Simulation summary

Cr2GaC MAX phase, Be dopant on a Ga site, 1-in-8 replacement
functional: DFT (PBEsol)
density of states within about 0.4 eV of the Fermi energy: 0.844 states/eV per atom

TiPtSi [P63mc], neutral Pt-on-Si antisite, 36-atom supercell
functional: DFT (PBEsol)
density of states within about 0.4 eV of the Fermi energy: 0.533 states/eV per atom

RhCu7 [Fm-3m]
functional: r2SCAN+SOC
remark: doubtful: the k-mesh, or the interpolation on it, may be too coarse
density of states within about 0.4 eV of the Fermi energy: 0.466 states/eV per atom

NbW3S8 [Pm]
functional: GFN1-xTB (tight binding)
density of states within about 0.4 eV of the Fermi energy: 0.436 states/eV per atom

MgPd4Sn2 [R-3m]
functional: DFT (PBEsol)
density of states within about 0.4 eV of the Fermi energy: 0.471 states/eV per atom

HfZr3P4 [Pm-3m], Sb substituting for P (next to 2 Hf and 4 Zr), 1 in 16
functional: mBEEF
density of states within about 0.4 eV of the Fermi energy: 0.443 states/eV per atom

Zr3Ti5N8 [F222]
functional: TM
density of states within about 0.4 eV of the Fermi energy: 0.426 states/eV per atom

LaScCu4 [Cmmm], Ni substituting for Cu, 1 in 16
functional: optB88-vdW
density of states within about 0.4 eV of the Fermi energy: 0.690 states/eV per atom

Ta3W5 [Im-3m], neutral interstitial N atom, 32-atom supercell
functional: HSE06 hybrid DFT
density of states within about 0.4 eV of the Fermi energy: 0.372 states/eV per atom

SrPd2Ga [C2/m]
functional: r2SCAN+SOC
density of states within about 0.4 eV of the Fermi energy: 0.381 states/eV per atom

Ba3Ru2BiO9 [P-3m1], neutral vacancy on the Ru sublattice, 30-atom supercell
functional: HSEsol
density of states within about 0.4 eV of the Fermi energy: 0.385 states/eV per atom

LuLi2Ag3 [P-3m1]
functional: r2SCAN meta-GGA
density of states within about 0.4 eV of the Fermi energy: 0.455 states/eV per atom

Hf4InGa [P4/mcc], neutral In-on-Ga antisite, 24-atom supercell
functional: HSE06 hybrid DFT
density of states within about 0.4 eV of the Fermi energy: 0.736 states/eV per atom

MoCrC2 [P63/mmc], Co substituting for Cr, 25% Co
functional: TPSS
density of states within about 0.4 eV of the Fermi energy: 0.573 states/eV per atom

ScPtZn [Cmcm], neutral interstitial B atom, 36-atom supercell
functional: rev-vdW-DF2
density of states within about 0.4 eV of the Fermi energy: 0.499 states/eV per atom

Ta23TiAl6C18 [P31m]
functional: MS-B86bl
density of states within about 0.4 eV of the Fermi energy: 0.291 states/eV per atom